zinc blende BAs, -1.2% biaxial strain in the (111) plane / r²SCAN / CBM effective mass 0.29 m_e